Calculated properties

Formula & Space group & Functional & Result \\
\hline
tetragonal V2B & I4/mcm, no. 140 & r2SCAN meta-GGA & calculated band gap E_g 0.00 eV \\
triclinic CoSeO4·5H2O & P-1, no. 2 & r2SCAN+U+rVV10 & calculated direct band gap 3.52 eV \\
orthorhombic CdAuCa & Pnma, no. 62 & r2SCAN meta-GGA & C_abs/V of a small sphere in water (400–700 nm) 24 μm²/μm³; C_abs/V of a small sphere in water (700–1350 nm) 5.5 μm²/μm³ \\
rhombohedral CuRb3Cs2Sb2 & R-3m, no. 166 & r2SCAN+rVV10 shifted to the HSE06 gap & calculated onset energy in excess of the band gap E_g 0.46 eV; direct absorption onset at α = 10 μm⁻¹ 2.27 eV; 589 nm absorption coefficient due to k-conserving transitions 3.0 per μm; maximum theoretical PV efficiency for a 0.5-micrometer-thick absorber (direct absorption only) 16.7 % \\
monoclinic Zn7Pd4La3 & C2/m, no. 12 & r2SCAN meta-GGA & C_abs/V of a small sphere in water (400–700 nm) 22 μm²/μm³; C_abs/V of a small sphere in water (700–1350 nm) 4.7 μm²/μm³ \\
hexagonal Al4Pd6La & P-6m2, no. 187 & r2SCAN meta-GGA & EFG V_zz (La) -5.42 ×10²¹ V/m²; asymmetry parameter of the electric field gradient at La 0.00; size of the La NMR quadrupolar coupling C_Q 27.0 MHz; frequency of the uppermost La NQR line 5.78 MHz \\
orthorhombic UTl2S4 & Pbam, no. 55 & r2SCAN shifted to the HSE06 gap + spin-orbit coupling & n_a(589 nm) 3.22; b-axis refractive index at 589 nm 3.50; refractive index n_c at 589 nm 3.12 \\
orthorhombic C3H5N3O8 & Cmc2_1, no. 36 & r2SCAN+rVV10 shifted to the HSE06 gap & direct absorption onset at α = 1 μm⁻¹ 5.89 eV; calculated onset energy in excess of the band gap E_g 0.32 eV; direct absorption onset at α = 10 μm⁻¹ 6.29 eV; 589 nm absorption coefficient due to k-conserving transitions 0.00 per μm; maximum theoretical PV efficiency for a 0.5-micrometer-thick absorber (direct absorption only) 0.0 % \\